Simulation summary

crystal	system	method	Bader partial charge on the reacting Mo atom in the transition-state structure [e]	Bader partial charge on the reacting Hf atom in the transition-state structure [e]	Bader partial charge on the reacting Cl atom in the transition-state structure [e]
clean Mo(110)	reaction HfCl4 → HfCl3* + Cl* at a full inhibitor layer of acetylacetone (enol) (bound by Hacac → C5H7O2* + ½ H2; 3.3 per nm²), less one molecule per cell,, 1.54 nm² cell	r2SCAN+rVV10	0.14	2.28	-0.65